Computed values

OsIrLi2O6 (R-3)
functional: DFT-PBE
lattice parameter along the a axis: 5.126 angstrom
lattice parameter c: 13.25 angstrom
crystal density: 8.130 g/cc
mean nearest-neighbor separation: 1.922 angstrom
distance from osmium to the closest atom in its first coordination shell: 1.936 angstrom
maximum first-shell Os–neighbour separation r_max: 1.936 angstrom

SnGe3 (P-4m2), +2% biaxial strain in the (100) plane
functional: DFT-PBE
average DOS within approximately ±0.2 eV of the Fermi level: 0.083 states/eV per atom
strain energy: 7.364 meV atom⁻¹
average in-plane normal stress (+ tensile, − compressive): 2.080 GPa